Within PBEsol, Au$_7$Pd$_5$(100) surface in C2/m (19.3 Å film) is found to have a work function of 5.32 eV.
Within TM, the (100) surface of Sc2AlSi2 in P4/mbm (19.6 Å film) is found to have a work function of 3.57 eV.
Ni substituting for Co in Co2ZnGe in P4/mmm (1 in 16) was studied in r2SCAN, where its lattice constant a equals 2.849 Å, its lattice constant c equals 5.746 Å, its mean distance from the doped site to its 14 nearest neighbours equals 2.642 Å and its change in volume per atom equals 1.539 %.
Within r2SCAN, O substituting for N (next to 3 Mo and 3 W) in TaW2MoN4 in P-6m2 (1 in 16) is found to have a substitution energy of -0.74 eV.